Computed values

[GGA-PBE] MnGa2O4 in Fd-3m: magnetic moment = 0.00 μB/atom